Simulation summary

compound	symmetry	system	method	electron affinity χ [eV]
HgZn3STe3	P3m1	(11-20) slab, thickness t = 4.2 Å	HSE12s	2.98
RbSnInCl6	P312	(11-20) slab, thickness t = 10.6 Å	DFT-HSE06	3.16
BaSn2Te3	C2/c	(001) slab, thickness t = 8.7 Å	DFT (LDA)	3.36
BaSiF6	Fm-3m	(110) surface, 12.1 Å film	r²SCAN+D4+SOC	1.80